Calculated properties

Mn2Ge (P63/mmc), -0.5% biaxial strain in the (0001) plane | DFT-PBEsol (remark: without LO-TO splitting) | maximum zone-center phonon frequency (no LO-TO splitting): 314 cm-1
Cr1 Ir5 (P-62m, no. 189) | hybrid DFT (HSE06) | volume per atom: 14 Å^3/atom
Cd2 Mg3 S6 Zn1 (P3m1, no. 156) | DFT-PBEsol | Debye temperature from elastic constants: 280.8 K
Mn1 S4 Sn1 (P2/m, no. 10), sheared by +1.5% between the [010] and [001] axes | MS-PBEl | net spin moment: 0.5 μ_B/atom
Al1 In1 Se2 (C2/m, no. 12) | DFT-PBEsol | volume per atom: 28 Å^3/atom
B1 Ca1 Ir3 (Pm-3m, no. 221) | hybrid DFT (HSE06) | bulk modulus B: 219 GPa
Li2 S3 Si1 (Imm2, no. 44) | PET-MAD-S 1.6 (machine-learned potential) | E_form: -1.2 eV/atom
Ga1 In1 N4 Sc2 (Cmmm, no. 65), +1.2% (100) biaxial strain | DFT (r2SCAN) | E(ε) − E(0): 4.300 meV atom⁻¹ | mean in-plane stress σ∥ (positive = tensile): 5.247 GPa